First-principles data

crystal & system & theory & remark & transition level above valence band of In0.5Ga0.5As (+1/-1) [eV] \\
\hline
an As vacancy with added O near the interface of Al2O3 on As-terminated In0.5Ga0.5As(001) & 1.1 Å into the In0.5Ga0.5As from interface 1, the upper As-terminated (001) face of In0.5Ga0.5As against Al2O3 & HISS & one site in one model; includes a wider rearrangement of the stack; the same calculation in HSE06 missed its lab check & 0.41 \\